crystal; system; method; remark; binding energy (positive if bound) relative to interstitial H 5.8 Å into the amorphous InGaZn4O7 (Fermi level at mid-gap of amorphous InGaZn4O7) [eV]
an O vacancy with added H near the interface of amorphous HfO2 on amorphous InGaZn4O7; 0.9 Å into the amorphous InGaZn4O7 from interface 2; DFT-HSE06; "one site in one model; a nearby site is lower; a lower state of another sort isn't counted; a lower structure may be missing; the passivant doesn't stay bonded at the defect; includes a wider rearrangement of the stack; not checked against measurements"; 1.49